Computed values

orthorhombic GaTeCl (space group No. 58), gap: HSE06, wavelength: 589, thickness: 500 | an independent-particle absorption spectrum (r²SCAN+rVV10, shifted to HSE06's gap) (remark: on HSE06's gap) | abs. coeff. (589 nm) 0.00 per μm | maximum theoretical power conversion efficiency (PCE) of a solar absorber layer 500 nm thick 2.8 % | refractive index at 589 nm 2.60 | birefringence Δn at 589 nm 0.381 | V-number 10.2
orthorhombic ordered ScGe0.25Si0.75 (space group No. 25) | DFT-PBEsol | formation energy per atom -0.9 eV per atom
orthorhombic rubidium sodium niobium oxide RbNa2Nb3O9 (space group No. 26) | r²SCAN+rVV10 | theoretical density 4.86 g/cm^3 | energy above the lowest-energy combination of other phases 18 meV/atom | E_coh 6.03 eV per atom
Pt2Bi3Te (space group P3m1) | DFT-r2SCAN | formation energy per atom -0.3 eV per atom